DFT results

## ZrSnS4, Ga substituting for Sn in a sheet, 1 in 6
r²SCAN results
remark: doubtful
workfunction: 7.09 eV

## (100) intermetallic Ca3Mg2In3 surface (Immm, no. 71), film thickness 11.7 Å
HSE results
remark: doubtful: it includes the strain energy of another functional's geometry
surface energy σ: 0.91 J/m^2

## magnesium platinum silver oxide (Mg2PtAg3O6), slab model of the (010) surface, film thickness ca. 14 Å, Miller–Bravais indices {11-20} in the underlying hexagonal lattice
DFT-LDA results
density of states within about 0.2 eV of the Fermi energy: 0.577 states/eV per atom

## AlB2N3 (P63mc), Zn substituting for Al, 12.5% Zn
DFT-LDA results
remark: doubtful
total magnetization of the cell: 0.104 μB
largest atomic spin magnetic moment: 0.020 μB

## MgZn2Al2 (I4/mmm), (100) surface, 11.6 Å film
HSE results
workfunction: 4.32 eV

## (10-10) intermetallic WNi2 surface (P6/mmm, no. 191), film thickness 14.0 Å
GGA-PBEsol results
average nearest-neighbor distance ⟨dNN⟩: 2.388 Å
separation of the film's two opposite outermost atomic planes: 12.81 Å
separation of the closest pair of atoms: 2.300 Å

## calcium indium oxide (Ca3InO) (P6_3/mmc, no. 194)
GGA-PBEsol results
elastic stiffness constant C33: 111.7 GPa
elastic stiffness constant C44: 4.32 GPa
Poisson's ratio (Voigt–Reuss–Hill average): 0.337

## rocksalt PbTe, platinum-on-lead substitution (PtPb), 1 in every 16 substituted
r2SCAN+rVV10 results
remark: doubtful
total magnetization of the cell: 0.500 μB
largest atomic spin magnetic moment: 0.146 μB

## barium titanium sulfide (BaTi4S8) (R-3m, no. 166)
WC results
remark: doubtful: it includes the strain energy of another functional's geometry
E_form: -1.76 eV atom⁻¹

## (100) intermetallic SrScIn surface (P4/nmm, no. 129), film thickness 12.3 Å
DFT-LDA results
CBM depth below vacuum: 2.70 eV

## In8Ge2Sb4SeS (Amm2)
r²SCAN results
mean atomic volume: 32.0 A^3/atom

## cobalt nickel arsenide (CoNiAs) (F-43m, no. 216)
DFT-LDA results
theoretical energy band gap: 0.00 eV

## (010) intermetallic CaRhZn surface (Pnma, no. 62), film thickness 6.6 Å
HSE results
density of states within about 0.2 eV of the Fermi energy: 0.363 states/eV per atom

## Al5P2As3 (C2), Se substituting for As (site 1 of 2), 8.33% Se
r²SCAN results
unit-cell parameter a: 12.49 Å
unit cell dimension b: 5.599 Å
lattice parameter c: 8.839 Å
average bond length at the dopant site (4 nearest neighbors): 2.544 Å
lattice volume change on a per-atom basis: -0.226 %

## intermetallic Ru2CoNi3 (P3m1, no. 156)
PET-OMat-S (machine-learned potential) results
mean atomic volume: 12.1 A^3/atom

## calcium bismuth sulfide (CaBi2S4) (R-3m, no. 166), two-dimensional crystal, layer count 2
r2SCAN+D3(BJ) results
VBM depth below vacuum: 6.37 eV

## Sr5N2S2 (C2/m)
r²SCAN results
isotropic aggregate VS: 2.601 km/s
Debye temperature ΘD from the average sound velocity: 294.5 K

## sodium lithium cobalt hydride (Na2LiCoH6) (Fm-3m, no. 225), (110)-oriented surface, film thickness 9.9 Å
HSE results
surface energy σ: 0.60 J/m^2

## TiSn4S5Se5 (P3m1, no. 156), phosphorus-on-selenium substitution (PSe) (site 3 of 5), 1 in every 15 substituted
PET-OMat-S+D3(BJ) (machine-learned potential) results
substitution energy: 1.66 eV

## potassium osmium bromide (K2OsBr6) (Fm-3m, no. 225), neutral bromine-on-osmium antisite defect (BrOs), 36-atom cell, μi = μi(pure element)
r²SCAN results
remark: doubtful: the cell's symmetry or starting geometry may have kept it from a lower structure
energy of formation: 3.55 eV

## Zr2Zn3 (Fdd2)
optPBE-vdW results
remark: doubtful: it includes the strain energy of another functional's geometry
E_form: -0.23 eV atom⁻¹

## Ti2MoCoIr2Si3 (Amm2, no. 38)
GGA-PBEsol results
E_form: -0.83 eV atom⁻¹

## cobalt nickel silicide (CoNi2Si6) (C2/m, no. 12)
r²SCAN results
E_form: -0.41 eV atom⁻¹

## palladium gold tin antimonide (PdAu2Sn2Sb2) (C2/m, no. 12), (110)-oriented surface, film thickness 7.9 Å
AM05 results
remark: doubtful: it includes the strain energy of another functional's geometry
surface energy σ: 0.69 J/m^2